Computed values

Within optB88-vdW//rev-vdW-DF2, Rh(acac)(CO)2 adsorbed on Al/Rh-terminated RhAl(110) (acac: acetylacetonate) (remark: the same calculation in rev-vdW-DF2 missed its lab check on binding energies) is found to have a harmonic Gibbs free energy of adsorption at 10 Pa and 200 °C of -1.14 eV, a harmonic Gibbs free energy of adsorption at 10 Pa and 300 °C of -0.81 eV and a harmonic Gibbs free energy of adsorption at 10 Pa and 400 °C of -0.49 eV. RuOF adsorbed on Ru(0001) was studied in RPBE//rev-vdW-DF2 (remark: the same calculation in rev-vdW-DF2 missed its lab check on binding energies), where its harmonic Gibbs free energy of adsorption at 10 Pa and 200 °C equals -2.57 eV, its harmonic Gibbs free energy of adsorption at 10 Pa and 300 °C equals -2.29 eV and its harmonic Gibbs free energy of adsorption at 10 Pa and 400 °C equals -2.03 eV. Within RPBE//rev-vdW-DF2, AlI(ads) on Mo(110) (remark: the same calculation in rev-vdW-DF2 missed its lab check on binding energies) is found to have a harmonic Gibbs free energy of adsorption at 10 Pa and 200 °C of -1.17 eV, a harmonic Gibbs free energy of adsorption at 10 Pa and 300 °C of -0.93 eV and a harmonic Gibbs free energy of adsorption at 10 Pa and 400 °C of -0.69 eV. CH3OH adsorbed on Rh(211) was studied in optB88-vdW//rev-vdW-DF2 (remark: the same calculation in rev-vdW-DF2 missed its lab check on binding energies), where its harmonic Gibbs free energy of adsorption at 10 Pa and 200 °C equals 0.30 eV, its harmonic Gibbs free energy of adsorption at 10 Pa and 300 °C equals 0.53 eV and its harmonic Gibbs free energy of adsorption at 10 Pa and 400 °C equals 0.76 eV. Within r2SCAN+rVV10//rev-vdW-DF2, AlHCl2(ads) on Cu(111) (remark: the same calculation in rev-vdW-DF2 missed its lab check on binding energies) is found to have a harmonic Gibbs free energy of adsorption at 10 Pa and 200 °C of -0.64 eV, a harmonic Gibbs free energy of adsorption at 10 Pa and 300 °C of -0.40 eV and a harmonic Gibbs free energy of adsorption at 10 Pa and 400 °C of -0.16 eV. Within r2SCAN+rVV10//rev-vdW-DF2, Al(CH3)BrCl on Al/Sc-terminated Al3Sc(111) (remark: the same calculation in rev-vdW-DF2 missed its lab check on binding energies; some starts fell apart, so it may be short-lived) is found to have a harmonic Gibbs free energy of adsorption at 10 Pa and 200 °C of -0.60 eV, a harmonic Gibbs free energy of adsorption at 10 Pa and 300 °C of -0.34 eV and a harmonic Gibbs free energy of adsorption at 10 Pa and 400 °C of -0.08 eV. NiI2(ads) on Ni(111) was studied in RPBE//rev-vdW-DF2 (remark: the same calculation in rev-vdW-DF2 missed its lab check on binding energies), where its harmonic Gibbs free energy of adsorption at 10 Pa and 200 °C equals -1.15 eV, its harmonic Gibbs free energy of adsorption at 10 Pa and 300 °C equals -0.88 eV and its harmonic Gibbs free energy of adsorption at 10 Pa and 400 °C equals -0.61 eV. Within rev-vdW-DF2, Al(CH3CH(CH2)CH3)2(N(CH3)2) adsorbed on Al-terminated Al3Ta(110) (remark: this method missed its lab check on binding energies) is found to have a harmonic Gibbs free energy of adsorption at 10 Pa and 200 °C of -0.53 eV, a harmonic Gibbs free energy of adsorption at 10 Pa and 300 °C of -0.20 eV and a harmonic Gibbs free energy of adsorption at 10 Pa and 400 °C of 0.12 eV. HCHO adsorbed on Si-terminated tetragonal MoSi2(112) was studied in RPBE//rev-vdW-DF2 (remark: the same calculation in rev-vdW-DF2 missed its lab check on binding energies), where its harmonic Gibbs free energy of adsorption at 10 Pa and 200 °C equals 0.15 eV, its harmonic Gibbs free energy of adsorption at 10 Pa and 300 °C equals 0.41 eV and its harmonic Gibbs free energy of adsorption at 10 Pa and 400 °C equals 0.67 eV. Within rev-vdW-DF2, SiH4 on Ru/Si-terminated RuSi(110) (CsCl prototype) (remark: this method missed its lab check on binding energies; some starts fell apart, so it may be short-lived) is found to have a harmonic Gibbs free energy of adsorption at 10 Pa and 200 °C of -0.43 eV, a harmonic Gibbs free energy of adsorption at 10 Pa and 300 °C of -0.19 eV and a harmonic Gibbs free energy of adsorption at 10 Pa and 400 °C of 0.04 eV. surface-bound SiH3F on silicon-terminated tetragonal WSi2(112) was studied in r2SCAN+rVV10//rev-vdW-DF2 (remark: the same calculation in rev-vdW-DF2 missed its lab check on binding energies), where its harmonic Gibbs free energy of adsorption at 10 Pa and 200 °C equals 0.75 eV, its harmonic Gibbs free energy of adsorption at 10 Pa and 300 °C equals 0.96 eV and its harmonic Gibbs free energy of adsorption at 10 Pa and 400 °C equals 1.16 eV. Within rev-vdW-DF2, AlFI2 adsorbed on Al/Ni-terminated NiAl(110) (remark: this method missed its lab check on binding energies; a bond is so stretched that an adsorbate may be little more than its pieces; some starts fell apart, so it may be short-lived) is found to have a harmonic Gibbs free energy of adsorption at 10 Pa and 200 °C of -0.80 eV, a harmonic Gibbs free energy of adsorption at 10 Pa and 300 °C of -0.53 eV and a harmonic Gibbs free energy of adsorption at 10 Pa and 400 °C of -0.26 eV. Within RPBE//rev-vdW-DF2, CH3CCH* on Si-terminated NiSi2(111) (remark: the same calculation in rev-vdW-DF2 missed its lab check on binding energies) is found to have a harmonic Gibbs free energy of adsorption at 10 Pa and 200 °C of 0.39 eV, a harmonic Gibbs free energy of adsorption at 10 Pa and 300 °C of 0.66 eV and a harmonic Gibbs free energy of adsorption at 10 Pa and 400 °C of 0.93 eV. Within rev-vdW-DF2, AlH2F on Al/Co-terminated CoAl(110) (remark: this method missed its lab check on binding energies) is found to have a harmonic Gibbs free energy of adsorption at 10 Pa and 200 °C of -2.26 eV, a harmonic Gibbs free energy of adsorption at 10 Pa and 300 °C of -2.03 eV and a harmonic Gibbs free energy of adsorption at 10 Pa and 400 °C of -1.79 eV. Within r2SCAN+rVV10//rev-vdW-DF2, Al(N(CH3)2)3 adsorbed on Al-terminated γ-TiAl(110) (remark: the same calculation in rev-vdW-DF2 missed its lab check on binding energies; the slab's lower magnetic state isn't used) is found to have a harmonic Gibbs free energy of adsorption at 10 Pa and 200 °C of -1.34 eV, a harmonic Gibbs free energy of adsorption at 10 Pa and 300 °C of -1.02 eV and a harmonic Gibbs free energy of adsorption at 10 Pa and 400 °C of -0.71 eV. C2H4* on TiSi2(131) (C54 phase, Si/Ti termination, cell with a < b < c) was studied in optB88-vdW//rev-vdW-DF2 (remark: the same calculation in rev-vdW-DF2 missed its lab check on binding energies), where its harmonic Gibbs free energy of adsorption at 10 Pa and 200 °C equals -0.02 eV, its harmonic Gibbs free energy of adsorption at 10 Pa and 300 °C equals 0.25 eV and its harmonic Gibbs free energy of adsorption at 10 Pa and 400 °C equals 0.51 eV. Within r2SCAN+rVV10//rev-vdW-DF2, PF3 adsorbed on RhSi(011) (MnP type, b < a < c setting) with Si termination (remark: the same calculation in rev-vdW-DF2 missed its lab check on binding energies) is found to have a harmonic Gibbs free energy of adsorption at 10 Pa and 200 °C of -0.19 eV, a harmonic Gibbs free energy of adsorption at 10 Pa and 300 °C of 0.06 eV and a harmonic Gibbs free energy of adsorption at 10 Pa and 400 °C of 0.30 eV. CO(ads) on Ir(111) was studied in r2SCAN+rVV10//rev-vdW-DF2 (remark: the same calculation in rev-vdW-DF2 missed its lab check on binding energies), where its harmonic Gibbs free energy of adsorption at 10 Pa and 200 °C equals -1.25 eV, its harmonic Gibbs free energy of adsorption at 10 Pa and 300 °C equals -1.02 eV and its harmonic Gibbs free energy of adsorption at 10 Pa and 400 °C equals -0.79 eV. Within r2SCAN+rVV10//rev-vdW-DF2, CH3NH2* on Si-terminated TaSi2(10-12) (remark: the same calculation in rev-vdW-DF2 missed its lab check on binding energies) is found to have a harmonic Gibbs free energy of adsorption at 10 Pa and 200 °C of 0.16 eV, a harmonic Gibbs free energy of adsorption at 10 Pa and 300 °C of 0.41 eV and a harmonic Gibbs free energy of adsorption at 10 Pa and 400 °C of 0.66 eV. Within rev-vdW-DF2, HiPr-amd adsorbed on Ni/Si-terminated NiSi(111) (HiPr-amd: N,N'-diisopropylacetamidine) (remark: this method missed its lab check on binding energies) is found to have a harmonic Gibbs free energy of adsorption at 10 Pa and 200 °C of -0.68 eV, a harmonic Gibbs free energy of adsorption at 10 Pa and 300 °C of -0.34 eV and a harmonic Gibbs free energy of adsorption at 10 Pa and 400 °C of -0.01 eV. Co(CO)3(NO)* on Si-terminated CoSi2(111) was studied in optB88-vdW//rev-vdW-DF2 (remark: the same calculation in rev-vdW-DF2 missed its lab check on binding energies), where its harmonic Gibbs free energy of adsorption at 10 Pa and 200 °C equals 0.76 eV, its harmonic Gibbs free energy of adsorption at 10 Pa and 300 °C equals 1.01 eV and its harmonic Gibbs free energy of adsorption at 10 Pa and 400 °C equals 1.26 eV. Al(CH3CH(CH2)CH3)2(iPr-amd) adsorbed on Al-terminated θ-CuAl2(001) (iPr-amd: N,N'-diisopropylacetamidinate) was studied in r2SCAN+rVV10//rev-vdW-DF2 (remark: the same calculation in rev-vdW-DF2 missed its lab check on binding energies), where its harmonic Gibbs free energy of adsorption at 10 Pa and 200 °C equals 0.38 eV, its harmonic Gibbs free energy of adsorption at 10 Pa and 300 °C equals 0.69 eV and its harmonic Gibbs free energy of adsorption at 10 Pa and 400 °C equals 0.99 eV. SiBr2I2/TiSi(210) (Si termination, lattice parameters b < c < a) was studied in RPBE//rev-vdW-DF2 (remark: the same calculation in rev-vdW-DF2 missed its lab check on binding energies; an adsorbate has partly split; some starts fell apart, so it may be short-lived), where its harmonic Gibbs free energy of adsorption at 10 Pa and 200 °C equals 0.74 eV, its harmonic Gibbs free energy of adsorption at 10 Pa and 300 °C equals 1.01 eV and its harmonic Gibbs free energy of adsorption at 10 Pa and 400 °C equals 1.27 eV. Within r2SCAN+rVV10//rev-vdW-DF2, AlF2I on Al/Ir-terminated IrAl(110) (remark: the same calculation in rev-vdW-DF2 missed its lab check on binding energies; a pose with a barely broken bond is lower; some starts fell apart, so it may be short-lived) is found to have a harmonic Gibbs free energy of adsorption at 10 Pa and 200 °C of -1.60 eV, a harmonic Gibbs free energy of adsorption at 10 Pa and 300 °C of -1.33 eV and a harmonic Gibbs free energy of adsorption at 10 Pa and 400 °C of -1.06 eV. Within RPBE//rev-vdW-DF2, H2O* on Al-terminated Al3Ti(110) (remark: the same calculation in rev-vdW-DF2 missed its lab check on binding energies) is found to have a harmonic Gibbs free energy of adsorption at 10 Pa and 200 °C of 0.85 eV, a harmonic Gibbs free energy of adsorption at 10 Pa and 300 °C of 1.06 eV and a harmonic Gibbs free energy of adsorption at 10 Pa and 400 °C of 1.26 eV. MoO2I2* on Si-terminated Mo5Si3(110) was studied in optB88-vdW//rev-vdW-DF2 (remark: the same calculation in rev-vdW-DF2 missed its lab check on binding energies), where its harmonic Gibbs free energy of adsorption at 10 Pa and 200 °C equals -1.88 eV, its harmonic Gibbs free energy of adsorption at 10 Pa and 300 °C equals -1.59 eV and its harmonic Gibbs free energy of adsorption at 10 Pa and 400 °C equals -1.29 eV. AlH2(acac) adsorbed on Al-terminated RuAl(100) (acac: acetylacetonate) was studied in rev-vdW-DF2 (remark: this method missed its lab check on binding energies), where its harmonic Gibbs free energy of adsorption at 10 Pa and 200 °C equals -1.34 eV, its harmonic Gibbs free energy of adsorption at 10 Pa and 300 °C equals -1.00 eV and its harmonic Gibbs free energy of adsorption at 10 Pa and 400 °C equals -0.67 eV. Hacac adsorbed on Si-terminated IrSi(011) (axes b < a < c) (Hacac: acetylacetone (enol)) was studied in r2SCAN+rVV10//rev-vdW-DF2 (remark: the same calculation in rev-vdW-DF2 missed its lab check on binding energies), where its harmonic Gibbs free energy of adsorption at 10 Pa and 200 °C equals -0.64 eV, its harmonic Gibbs free energy of adsorption at 10 Pa and 300 °C equals -0.34 eV and its harmonic Gibbs free energy of adsorption at 10 Pa and 400 °C equals -0.04 eV. SiO(ads) on W(110) was studied in RPBE//rev-vdW-DF2 (remark: the same calculation in rev-vdW-DF2 missed its lab check on binding energies), where its harmonic Gibbs free energy of adsorption at 10 Pa and 200 °C equals -1.56 eV, its harmonic Gibbs free energy of adsorption at 10 Pa and 300 °C equals -1.31 eV and its harmonic Gibbs free energy of adsorption at 10 Pa and 400 °C equals -1.06 eV. cyclo[CH2CH2CH2CH2CH2] adsorbed on Si-terminated Mo3Si(110) was studied in r2SCAN+rVV10//rev-vdW-DF2 (remark: the same calculation in rev-vdW-DF2 missed its lab check on binding energies), where its harmonic Gibbs free energy of adsorption at 10 Pa and 200 °C equals 0.65 eV, its harmonic Gibbs free energy of adsorption at 10 Pa and 300 °C equals 0.88 eV and its harmonic Gibbs free energy of adsorption at 10 Pa and 400 °C equals 1.11 eV.